When HgSnAs2 in I-42d is calculated with r2SCAN+rVV10, the bulk modulus K is 58 GPa.
We ran r²SCAN on Ti2W2C3 in R-3m and found that its bulk modulus K is 301 GPa.
When VPO5 in P-1 is calculated with r²SCAN, the bulk modulus K is 59 GPa.
When SrCo5P3 in Cmcm is calculated with r²SCAN, the bulk modulus K is 166 GPa.
We ran r²SCAN on Cu5NiAl6Se12 in Pmm2 and found that its bulk modulus K is 73 GPa.
We ran r²SCAN on orthorhombic SiS2 and found that its bulk modulus K is 11 GPa.
We ran r2SCAN+U on Zr2MoO6 in P-1 and found that its bulk modulus K is 229 GPa.
We ran r²SCAN on Sr2CoPd2Si in C2/m and found that its bulk modulus K is 73 GPa.
We ran r²SCAN on NbV5In2 in P-4m2 and found that its bulk modulus K is 117 GPa.
We ran r²SCAN on Mg4Hf2TaV2N9 in C2/m and found that its bulk modulus K is 209 GPa.
When Fe2RhPdAl4 in R-3m is calculated with r2SCAN+rVV10, the bulk modulus K is 141 GPa.
We ran r2SCAN+rVV10 on HgSnGeAs2 in Imma and found that its bulk modulus K is 57 GPa.
When Cr2IrO6 in P42/mnm is calculated with r²SCAN, the bulk modulus K is 256 GPa.
We ran r2SCAN+rVV10 on stannite Cu2HgSiTe4 and found that its bulk modulus K is 57 GPa.
We ran r²SCAN on Fe3RhAl4 in P4/mmm and found that its bulk modulus K is 148 GPa.
When tetragonal CsHF2 is calculated with r²SCAN, the bulk modulus K is 23 GPa.